DFT results

Compound	Symmetry	Case	Functional	Remark	Result
scandium aluminum nitride (Sc$_{5}$Al$_{2}$N$_{7}$)	C2/m	-	GGA-PBE	-	ρ$_{calc}$ 4.163 g/cm3; nearest-neighbor distance averaged over all atoms 2.137 angstrom; length of lattice vector a 10.35 angstrom; b 3.128 angstrom; unit cell dimension c 9.329 angstrom; lattice parameter β (conventional cell) 95.56 degrees
tin silicide (SnSi$_{5}$)	Imm2	-	GFN1-xTB (tight binding)	without LO-TO splitting	highest Γ-point phonon frequency 479 cm-1
ordered Zr$_{0.8}$Hf$_{0.2}$O$_{2}$	Immm	at 12 GPa	r²SCAN	-	electron band mass 0.84 m_0
zirconium molybdenum silicide (ZrMoSi$_{4}$)	P2	-	SevenNet-l3i5 (machine-learned potential)	-	ΔE$_{f}$ -0.51 eV/atom
Al$_{2}$Se$_{2}$Te	R3m	-	LDA	-	average DOS within approximately ±0.2 eV of the Fermi level 0.209 states/eV per atom
tin aluminum tantalum oxide (Sn$_{2}$AlTaO$_{6}$)	P4/mmm	-	HSE06@PBE	-	theoretical E$_{g}$^dir 2.359 eV
hafnium titanium zirconium oxide (HfTiZr$_{2}$O$_{8}$)	I$\bar{4}$2m	+0.75% equibiaxial strain in (001)	r²SCAN	-	length of lattice vector a 5.071 angstrom; unit cell dimension c 10.38 angstrom; ρ$_{calc}$ 6.675 g/cm3; nearest-neighbor distance averaged over all atoms 1.987 angstrom; shortest bond length from Zr to its first coordination sphere 2.062 angstrom; longest Zr bond length in the first coordination shell 2.062 angstrom
yttrium indium gallium nitride (YIn$_{2}$GaN$_{4}$)	Pmm2	-	PET-OMat-S (machine-learned potential)	-	ΔE$_{f}$ -0.26 eV/atom